crystal  system  method  remark  ΔE_rxn (species adsorbed separately) [eV]
N$_{2}$H$_{4}$* dissociation to NH$_{2}$NH* + H* on NH/Mo(110) with 7.1 NH species/nm²  lateral cell area: 1.12 nm²  RPBE//rev-vdW-DF2  not checked against measurements; the layer rearranges into a lower form than its reference; the layer has a lower arrangement that the search missed; the search may have missed a lower arrangement of the layer  -1.03
reaction cyclo[CH(SiCl2)CHCHCHCH]* → cyclo[CH(SiCl)CHCHCHCH]* + Cl* on Ni/Si-terminated NiSi(010) (axes b < a < c)  -  r²SCAN+rVV10//rev-vdW-DF2  not checked against measurements  -0.34